Simulation summary

| crystal | symmetry | method | remark | magnetic moment [μB/atom] |
|---|---|---|---|---|
| AlNi$_2$Ge$_2$ | P$\bar{3}$m1, No. 164 | r2SCAN | - | 0.00 |
| KNO | P2$_1$/m, No. 11 | r2SCAN | - | 0.00 |
| SnYSbO$_6$ | P312, No. 149 | HSE06 | - | 0.00 |
| Ru$_2$YP$_2$ | I4/mmm, No. 139 | PBEsol | - | 0.00 |
| CuK$_2$Cl$_3$ | Pnma, No. 62 | r2SCAN+rVV10 | - | 0.00 |
| EuTe2 | P4/nmm | r2SCAN+rVV10 | the magnetic order is undecided | 2.15 |
| Cu$_2$CaLiSb$_2$ | P$\bar{3}$m1, No. 164 | r2SCAN | - | 0.00 |
| Pt2SbTe | R-3m | r2SCAN+rVV10 | - | 0.00 |
| Sn$_2$Pd$_2$Mg | P$\bar{4}$m2, No. 115 | PBEsol | - | 0.00 |
| SnMgK$_2$I$_6$ | P312, No. 149 | r2SCAN+rVV10 | - | 0.00 |
| LaSr$_2$P$_2$ | P$\bar{3}$m1, No. 164 | r2SCAN+rVV10 | - | 0.00 |
| CuLaSb$_2$ | P4/nmm, No. 129 | PBEsol | - | 0.00 |
| AlBeTi$_2$B | Immm, No. 71 | r2SCAN | - | 0.00 |
| NaAu3S2 | Cccm | r2SCAN+rVV10 | - | 0.00 |
| ScTlO$_2$ | Pmmn, No. 59 | r2SCAN | - | 0.00 |
| CuBiNa$_2$Cl$_6$ | R3, No. 146 | r2SCAN | - | 0.00 |
| TiS$_2$ | R$\bar{3}$m, No. 166 | vdW-DF3-opt2 | - | 0.00 |
| LiIr | P-6m2 | r2SCAN | - | 0.00 |
| Na2S2 | Cmce | r2SCAN | - | 0.00 |
| Na2(N3)(OCN) | R3m | r2SCAN | - | 0.00 |
| MgAuO2 | R-3m | r2SCAN | the magnetic order is undecided | 0.08 |
| beta-Cd$_3$TeO$_6$ | - | r2SCAN+rVV10 | - | 0.00 |
| CsAu3Cd4 | P4/mmm | r2SCAN+rVV10 | - | 0.00 |
| Rb$_2$H | R$\bar{3}$m, No. 166 | r2SCAN+rVV10 | - | 0.00 |